{"formula": "Ag2Cu2In", "sg": "R-3m", "xc": "PET-OMat-S (machine-learned potential)", "G_H [GPa]": 22.00, "aggregate Young's modulus Y (VRH) [GPa]": 60.56, "elastic modulus C11 [GPa]": 124.2, "elastic modulus C12 [GPa]": 92.47, "elastic modulus C13 [GPa]": 47.47, "elastic modulus C33 [GPa]": 118.9}